Formula & Symmetry & System & Functional & Remark & Result \\
\hline
amorphous Ga-Zn-O with Ga:Zn = 5:1 & - & Ga atom (bonded to 4 O; 3.33 Å from the defect) at an O vacancy holding two H (charge 0; as two H on metals; the missing O was bonded to 2 Ga and 1 Zn; nearest metals Ga at 1.7 Å, Ga at 1.9 Å, Zn at 2.0 Å, Ga at 3.0 Å and Ga at 3.2 Å) & r2SCAN meta-GGA & not checked against measurements; a learned potential made the glass; with the core hole its sign may differ & Ga 1s binding energy shift in the initial-state approximation, relative to the Ga mean in the pristine film 0.21 eV; initial-state Ga 1s core-level binding energy shift relative to the same atom in the defect-free structure 0.23 eV \\
tetragonal SrTiO3 & I4/mcm & Co on Ti's site, net spin 3 μB at charge 0 and 4 μB at charge -1, in a metastable form at charge 0 & HSE06 + one-dimensional multiphonon theory & depends on the cell's size; may include a distortion of the host itself; from an extrapolated curve; other routes probably dominate; such values missed their lab check badly, and real capture can be far faster & σ_p (direct multiphonon, 300 K, q = -1) 9.4e-17 cm²; σ_p (direct multiphonon, 150 K, q = -1) 7.3e-17 cm²; σ_p (direct multiphonon, 450 K, q = -1) 1.2e-16 cm²; direct multiphonon hole capture coefficient at 300 K for the defect in charge state -1 6.2e-10 cm³/s; local Arrhenius activation energy of the cross-section for capturing a hole at charge -1, near 300 K 0.01 eV \\
clean GaAs(110) & - & reaction SiH3(NiPr2) → SiH3* + NiPr2* (dissociative adsorption), surface cell area 1.35 nm² & r²SCAN+rVV10 & - & Bader atomic charge Q(Ga) of the reacting atom in the transition-state structure 0.93 e; Bader atomic charge Q(As) of the reacting atom in the transition-state structure -0.87 e; Bader atomic charge Q(Si) of the reacting atom in the transition-state structure 2.60 e; Bader atomic charge Q(N) of the reacting atom in the transition-state structure -1.26 e \\
the reaction CHCCHC* → CCHCC* + H* on Al/Cu-terminated θ-CuAl2(101) & - & - & rev-vdW-DF2 & - & d(C–H) at the transition state for the bond being cleaved 1.78 Å; ν‡ (magnitude of the imaginary frequency, fixed slab) 839 cm⁻¹; net charge on the adsorbate at the saddle point (Bader partitioning) -3.71 e; ΔE_ZPE‡ for the forward reaction -0.14 eV \\
amorphous phase of In-Ga-Zn-O with 1:1:4 cation stoichiometry & - & O atom (bonded to 1 Ga and 2 Zn; 3.08 Å from the defect) at interstitial H (charge +1; as a hydroxyl; nearest metals Zn at 2.4 Å, Zn at 2.5 Å, Zn at 2.5 Å, Zn at 2.7 Å and In at 3.2 Å) & r2SCAN meta-GGA & such values missed their lab check; a learned potential made the glass & C_Q(¹⁷O) 4.12 MHz; EFG asymmetry parameter η 0.51 \\
gaseous Mo(CH3)Cp2Cl & - & - & ωB97X-D3(BJ) & - & μ 5.47 D \\
Mg adatom on Cu(111) & - & - & r²SCAN+rVV10 & - & nearest-neighbor Cu distance at the lowest-energy site 2.54 Å; vertical adatom height in the most favourable adsorption site, referenced to the clean surface's outermost atom 2.04 Å; atoms-in-molecules (AIM) charge at the lowest-energy site 1.09 e; abs(m_s) of the adatom from Hirshfeld partitioning, lowest-energy adsorption site 0.00 Bohr magnetons; hcp-site energy referenced to the fcc site 0.006 eV \\
Si-H bond oxidation by H2O2 in aqueous solution (Si cluster model SiH(SiH3)2-H) & - & 1 mol/L etchant, direct one-step oxidation, no extra explicit H2O & DLPNO-CCSD(T)/CBS//B3LYP-D4 plus ωB97M-V/SMD solvation & this method missed its lab check & Gibbs free energy of the reactant complex relative to the separated reactants at 25 °C 25.4 kJ/mol; ΔG‡ relative to separated reactants (Si-O and H-O forming, Si-H and O-O breaking, 25 °C) 178.3 kJ/mol; relative free energy of the product complex (PC) at 25 °C, with the sum of the isolated reactants set to zero -403.2 kJ/mol \\
interstitial H near the SiO2/Ge(001) interface & - & Δz = 7.2 Å into Ge from interface 2, 2 Ge bonded in the +1 state, 1 Ge in the -1 state & TASK & one site in one model; shallow levels aren't counted & equilibrium trap charge state with E_F at E_v of Ge 1 e; stable charge state with the Fermi level at the conduction band minimum of Ge -1 e \\
orthorhombic-phase (100) Hf0.5Zr0.5O2 on top of a-SiO2 & - & O atom (bonded to 1 Si at 1.63 Å, 1 Hf at 2.08 Å and 1 Zr at 2.34 Å; 3.2 Å from the defect's centre; at the interface) at an O vacancy with added F (charge 0; spin moment 1 μB; 0.7 Å into the orthorhombic Hf0.5Zr0.5O2 from the interface) in a stack & r²SCAN ΔSCF on HSE06 geometries & atoms' shifts narrowly missed their lab check; one small model of the interface; the alloy is an ordered stand-in; the mean of any spin-split line & oxygen 1s binding-energy shift relative to the mean line inside defect-free orthorhombic Hf0.5Zr0.5O2 0.40 eV \\
Ir & Fm-3m & Ag solute substituting for Ir at the 60° dislocation with Burgers vector 1/2⟨110⟩, dislocation with b = 1/2⟨110⟩ lying along ⟨110⟩ in the (111) slip plane, defect–image distance 8.1 Å along the line & DFT (PBEsol) & - & lowest-energy site to core center distance 3.6 Å \\
surface dissociation step SiHN(CH3)2* + * → SiN(CH3)2* + H* on Co/Si-terminated CoSi2(110) & - & - & harmonic transition-state theory on r²SCAN+rVV10//rev-vdW-DF2 & the same calculation in rev-vdW-DF2 missed its lab check on barriers & base-10 logarithm of the forward reaction rate constant in s⁻¹ at 200 °C 13.0; base-10 logarithm of the forward reaction rate constant in s⁻¹ at 300 °C 13.1; base-10 logarithm of the forward reaction rate constant in s⁻¹ at 400 °C 13.1; log10 of the reverse reaction rate per site in s⁻¹ at unit coverages and 300 °C 7.3 \\